HSE06 predicts that W_Si in silicon carbodiimide nitride (Si2CN4) (Aea2) has a shortest W–N separation, defect charge -1 of 1.96 Å, a magnitude of the W displacement from its lattice site for defect charge -1 of 0.32 Å, a shortest W–N separation, defect charge -2 of 1.69 Å, a magnitude of the W displacement from its lattice site for defect charge -2 of 0.88 Å, a shortest W–N separation, defect charge -3 of 1.80 Å and a magnitude of the W displacement from its lattice site for defect charge -3 of 0.87 Å.